First-principles data

compound & case & functional & remark & length of the shortest adsorbate-to-surface Cl-W bond [Å] & length of the shortest adsorbate-to-surface Zr-O bond [Å] & largest Zr-Cl bond length change upon adsorption [Å] \\
\hline
ZrCl$_4$ on W(110) with one threefold-hollow O per two surface W atoms in a (2×1) arrangement & coverage 0.88 × 10¹⁴ cm⁻², molecular state & r²SCAN+rVV10 & at best metastable, as a reacted form is lower in r2SCAN+rVV10 & 2.54 & 2.11 & 0.401 \\